Ca2H3PO6 (space group No. 189) was studied in PBEsol+D3(BJ)-ATM, where its electron band mass equals 0.53 mₑ.
Mg4SnGeSi2O12 (space group P1) was studied in PBEsol, where its electron band mass equals 0.47 mₑ.
ordered Ga0.5Al0.5As (space group No. 156) (+4.5% (0001) biaxial strain, out-of-plane dimension fixed) was studied in PBEsol (remark: doubtful: the gap is so narrow that the bands may be inverted), where its electron band mass equals 0.04 mₑ.
Within vdW-DF-cx, ordered Sn0.5Si0.5O2 (space group No. 5) is found to have an electron band mass of 0.68 mₑ.
Within PBE+D3(BJ), Ga6N5P (space group No. 187) (remark: doubtful: the gap is so narrow that the bands may be inverted) is found to have an electron band mass of 0.14 mₑ.
hafnium(IV) silicate (HfSiO4) (space group No. 113) (external pressure of 2.5 GPa) was studied in PBEsol, where its electron band mass equals 1.57 mₑ.
PbLa2SnO6 (space group R3) was studied in LDA, where its electron band mass equals 1.68 mₑ.
CSn3O8 (space group No. 160) was studied in PBEsol, where its electron band mass equals 0.34 mₑ.